Simulation summary

| formula | space group | functional | result |
|---|---|---|---|
| CdGaCl4 | P-1 | HSE06 | calculated Eg (monolayer) 3.91 eV |
| germanium(II) telluride | Cmcm | r2SCAN+rVV10 | calculated Eg (monolayer) 0.50 eV; calculated minimum vertical band gap of the free-standing layer 0.57 eV; calculated single-layer band gap including spin-orbit interaction 0.45 eV |
| boron monoselenide | R3m | HSE06 | calculated Eg (monolayer) 3.47 eV |
| AcTeI | Pmmn | HSE06 | calculated Eg (monolayer) 3.06 eV |
| NaAlGeSe3 | P21/m | HSE06 | calculated Eg (monolayer) 2.41 eV |
| CaMn3Cl8 | R-3m | HSE06 | calculated Eg (monolayer) 4.93 eV |
| SrCaN | P21/m | r2SCAN+rVV10 | calculated Eg (monolayer) 0.00 eV |
| CdHfCl6 | P-31c | HSE06 | calculated Eg (monolayer) 5.14 eV |